Computed values

| compound | space group | case | method | result |
|---|---|---|---|---|
| Li5Fe5Ti2O12 | #1 | - | r²SCAN | mean atomic volume 9.0 Å³/atom |
| Ca2MnF6 | #164 | - | r²SCAN+U | mean atomic volume 12.8 Å³/atom |
| Pt2In3 | #164 | (10-10) facet | r²SCAN | surface energy 1.02 J m-2 |
| LaPt2Si | #63 | - | r²SCAN | net magnetic moment μ 0.00 μB per atom |
| SrSi6N8 | Imm2 | - | r²SCAN | crystallographic density Dx 3.47 g/cm^3; decomposition energy (negative if stable) -4 meV atom⁻¹; cohesive energy per atom 5.84 eV/atom |
| Ti5Bi4 | #87 | - | r²SCAN+rVV10 | crystallographic density Dx 8.44 g/cm^3; decomposition energy (negative if stable) -10 meV atom⁻¹; cohesive energy per atom 4.13 eV/atom; DOS(EF) 0.57 per eV per atom |
| NaCaCl3 | #148 | (10-14) facet | r²SCAN | surface energy 0.25 J m-2 |
| BaTi2O5 | #62 | - | the RPA on formation and cohesion (on r²SCAN's orbitals) | RPA cohesive energy 6.22 eV/atom |
| ordered Hg0.5Cd0.5Te0.25Se0.75 | #5 | - | r²SCAN+rVV10 | net magnetic moment μ 0.00 μB per atom |
| K3Fe2Se4 | #62 | - | r²SCAN+rVV10 | shear modulus 13 GPa; elastic modulus 34 GPa |
| Sc3OsC4 | #71 | - | r²SCAN | shear modulus 128 GPa; elastic modulus 318 GPa |
| V3P | #86 | (110) facet | r²SCAN | vacuum work function 3.61 eV |
| CdAs2 | #98 | - | an optimally tuned hybrid (PBE-based) | short-range HFX fraction αSR (tuned) 22.4 %; mean-square spread of the Wannier orbital chosen for optimal tuning 4.38 Å² |
| ordered GeSe0.5S0.5 | #160 | - | rev-vdW-DF2 | net magnetic moment μ 0.00 μB per atom |
| ordered HgSe0.875S0.125 | #216 | - | r²SCAN+rVV10 | mean atomic volume 28.6 Å³/atom |
| ZrGeO4 | #88 | - | r²SCAN | shear modulus 96 GPa; elastic modulus 252 GPa |